Calculated properties

Sn3AuK [I4mm] by r2SCAN meta-GGA → color coordinate L* 75, a* 2, CIELAB b* -3, chroma in the CIE L*a*b* colour space 4